Computed values

ABC-type thermal ALD of Mo on Mo(110) (A = Mo(CO)6, B = O2, C = H2), doses: 10 Pa for 2 s then 100 Pa for 10 s then 100 Pa for 10 s, with 5 s purges
functional: a mean-field microkinetic model on rev-vdW-DF2 (worse than guessing on published processes)
remark: this model missed its lab check; the model has no sink for the precursor's carbon, so any that stays limits growth; saturation is unsure, as dense layers rebuild the surface; unlimited, CVD-like growth from an endless supply of gas, with solid MoC favoured
net Mo growth per cycle (300 °C): 24000 atoms/nm²

titanium disilicide (P6_222, hexagonal), slip by 1/3[11-20] on the (0001) plane, d = 2.19 Å between the atomic planes on either side of the cut
functional: r2SCAN meta-GGA
slip vector length: 4.706 Å

pristine m-WO3(001), ordered monolayer of the sulfonic acid C6H6O3S (R-SO3H → RSO3* + H*, R = phenyl, H* on a surface anion), coverage 3.69 molecules nm⁻², 2 per surface cell
functional: optB88-vdW on rev-vdW-DF2 geometries
remark: this kind of calculation missed its lab check; such changes were mostly too negative; protons moved, so the layer isn't quite the equation's product
change in work function on coating (the step in the vacuum level, with no band bending): -2.61 eV

[Hf(C6H4O2)(OH)3(H2O)]⁻ anion in water, distorted octahedral, singlet, ligand bound by 2 phenolic O; ligand, in any protonation state: catecholate
functional: B3LYP-D4/C-PCM with no outer waters
shortest bond length from Hf to the ligand's phenolic O: 2.132 Å
longest bond length from Hf to the ligand's phenolic O: 2.147 Å
shortest bond length from Hf to hydroxide: 2.034 Å
longest bond length from Hf to hydroxide: 2.044 Å
bond length from Hf to water: 2.389 Å

the reaction Si(CH3)(N(C(CH3)(NCH3))(CH3))* → Me-amd* + SiCH3* on Cu(111), Me-amd: N,N'-dimethylacetamidinate
functional: optB88-vdW//rev-vdW-DF2
remark: not checked against measurements
reaction energy (each species adsorbed separately): 0.32 eV

InGaZnO4 (P2/m), interstitial O, with its cations ordered, net spin 1 μB at charge +1 and 0 μB at charge 0
functional: HISS
mass-weighted displacement ΔQ between the charge states (+1/0): 3.27 amu^½ Å
largest displacement of an atom between the charge states (+1/0): 0.14 Å

V_O in a-In-Ga-O (In:Ga = 2:1), structure 4, 180 atoms per cell, EF = EC, μ = ½E(O2)
functional: r2SCAN meta-GGA
remark: a learned potential made the glass; not checked against measurements
lowest formation energy plus long-range migration barrier (charge +2): 2.94 eV

dissociation of MoO2* into MoO* and O* on the Si-terminated (112) surface of tetragonal MoSi2 precovered with 16.9 Si/nm², surface cell area 1.24 nm²
functional: RPBE//rev-vdW-DF2
remark: the surface itself rearranges; the layer rearranges into a lower form than its reference; the layer has a lower arrangement that the search missed; the barrier may be far too high, as the path may not begin at the reactant's lowest pose; counts from the reactant's rearranged layer; no saddle was found on the path
energy of the proposed path's top above the adsorbed reactant: 1.33 eV
energy of the proposed path's top above the separately adsorbed products: 1.59 eV

RuAl(110) (clean surface), Ti atom (bonded to 4 I, and to 2 Ru and 2 Al of the surface) of intact adsorbed TiI4, adsorbate coverage of 1.00 per nm²
functional: r2SCAN on r2SCAN+rVV10 geometries
remark: partly dissociated, with a bond stretched by over 18%; at best metastable, as a reacted form is lower
Bader charge of Ti (ground state): 1.32 e
Bader charge of Ti (with the core hole, counting its charge): 0.92 e
adsorbate's gain of Bader electrons with the core hole (which overstates the charge transfer): 1.26

beta-Si3N4 (0001) surface bearing 6.0 NH2 and 6.0 NH per nm², etch step (*N)SiF3 + NH3(g) → *NH + SiF3(NH2)(g) (NH3 breaking the last Si-N back bond; once the site has reacted with 2 HF), 1.50 nm² surface cell
functional: r2SCAN+rVV10
remark: this method missed its lab check on barriers; a higher saddle may lie on the way; the by-product is still bonded; the saddle covers only a later part of the step; the saddle covers only part of the step
reverse barrier (from the adsorbed products): 0.65 eV

monoclinic HfO2 (P21/c), -3% biaxial strain relative to the polar phase's (101) plane, lowest-energy orientation for this phase
functional: r2SCAN+rVV10
remark: the monoclinic phase is strongly distorted
monoclinic angle: 97.2 degrees
volume per cation site: 34.25 Å³
mean in-plane stress (positive if tensile): -3.8 GPa

amorphous 2:1:1 indium-gallium-zinc oxide, Zn atom (bonded to 4 O at 1.92 to 2.10 Å), quenched structure 1, no defects
functional: r2SCAN with semicore states
remark: such values missed their lab check; a learned potential made the glass
quadrupole coupling C_Q of ⁶⁷Zn: -24.0 MHz